Simulation summary

Tl3In2F7 in Amm2 / DFT (r2SCAN) / E_form -2.2 eV per atom
AlNaSeS in Pna21, No. 33 / r2SCAN+rVV10 / wavenumber of the softest optical phonon 55 cm-1 / top of the phonon spectrum at Γ with the LO–TO correction applied 502 cm-1 / frequency of Na vibrating in phase with its periodic images 165 cm-1